First-principles data

At the r2SCAN+rVV10 level, the 237Np Mössbauer parameters of K2MnNp2Se6 (space group C2/m, No. 12) shows a Np IS vs. NpAl2 of 1 mm/s.